According to HSEsol, the (100) AgLiO4S surface (I-4) (12.7 Å film) has an electron affinity of 3.4 eV.
According to PBEsol, the (10-10) surface of Nb3CN2 (P-62m) (8.9 Å film) has a density of states within about 0.2 eV of the Fermi level of 0.579 states/eV per atom.
According to SCAN, the (100) LiRbSe surface (P4/nmm) (16.0 Å film) has an ionization energy of 4.1 eV.
At the r2SCAN level, Ga_Sn in ordered Sn0.25Si0.75 (C2/m) (25% Ga) shows a lattice constant b of 3.872 Å, a mean distance from the doped site to its 4 nearest neighbours of 2.480 Å and a change in volume per atom of -3.409 %.
According to SOGGA, SrCa3Ag4 (P4/mmm) (remark: doubtful: it includes the strain energy of another functional's geometry) has an energy of formation of -0.2 eV/atom.
At the MACE-MPA-0 (machine-learned potential) level, the (110) AgNiPt4 surface (P4/mmm) (3.9 Å film) shows a surface energy of 1.7 J/m2.
At the r2SCAN level, v_Rh^{×} (7-fold site) in Au2La3Rh7 (C2/m) (36-atom cell) shows a density of states within about 0.4 eV of the Fermi level of 0.687 states/eV per atom.
According to SevenNet-0 (machine-learned potential), v_Ti^{×} (next to 6 Al, 6 Pd and 2 Ti) in Al2Pd2Ti3 (R-3m) (28-atom cell, from the pure elements) has a defect formation energy of 1.6 eV.
At the HSE06+D3(BJ) level, S_i^{×} in Hf2NbS8Zr (Pm) (24-atom cell, from the pure elements) (remark: doubtful: it includes the strain energy of another functional's geometry) shows a defect formation energy of 0.3 eV.
According to PBEsol, the (001) TaV5W6 surface (Immm) (19.6 Å film) has a work function of 4.9 eV.
At the r2SCAN level, Ge_Ga in As4Ga2SiZn (I-42m) (1 in 10) shows a theoretical widest gap near the Fermi level of 0.997 eV and a theoretical gap between filled and empty levels of 0.000 eV.
At the r2SCAN level, the (11-20) CoNi2Pd surface (P3m1) (3.9 Å film) shows a surface energy of 2.0 J/m2.
According to r2SCAN, Au_Ag^{×} in Ag2Au9Mn (P4/mmm) (24-atom cell) (remark: not the ground state) has a mean outward shift of the defect site's first shell of neighbours of 0.004 Å and a largest shift of a host atom of 0.010 Å.
According to TASK, the (100) AgAu2Mn surface (I-4m2) (6.0 Å film) has a density of states within about 0.2 eV of the Fermi level of 0.324 states/eV per atom and a largest spin moment on one atom of 4.548 μB.
At the LDA level, As_O (site 1 of 4) in ordered Cd0.25Zn0.75O (P21) (1 in 16) (remark: doubtful: it includes the strain energy of another functional's geometry) shows a substitution energy of 5.7 eV.
According to LDA, C_O (site 2 of 4) in CaGa4O7 (C2/c) (7.14% C) has a net spin moment of the cell of 2 μB and a largest spin moment on one atom of 0.534 μB.
According to LDA, the (010) AlAs2In2Sb surface (Cm) (6.5 Å film) has an electron affinity of 4.7 eV.
According to GAM, Mo6NbTi (P4/mmm) has a density of states within about 0.4 eV of the Fermi level of 0.686 states/eV per atom.
At the PBEsol level, Sc substituting for Ca in Ca2Pd2Si (Fdd2) (1 in 12) shows a density of states within about 0.4 eV of the Fermi level of 0.489 states/eV per atom.
According to SOGGA, a sheet of Mo3Nb2S7Se3 (Cm) (1 layer) (remark: doubtful) has an ionization energy of 5.9 eV.
At the rVV10 level, Ti_i^{×} in P3Ti4 (I-43d) (28-atom cell) shows a density of states within about 0.4 eV of the Fermi level of 0.705 states/eV per atom.
According to LDA, Al3As6BIn2 (Cm) has a theoretical widest gap near the Fermi level of 0.380 eV and a theoretical gap between filled and empty levels of 0.380 eV.
According to MACE-MPA-0+D3(BJ) (machine-learned potential), Ga3InP3Sb (Pm) has a bulk modulus of 68 GPa.
At the r2SCAN+D3(BJ) level, C substituting for N (next to 2 In, 3 Sc and 1 Y) in Y3Sc2InN6 (Cm) (1 in 12) shows a substitution energy of 3.8 eV.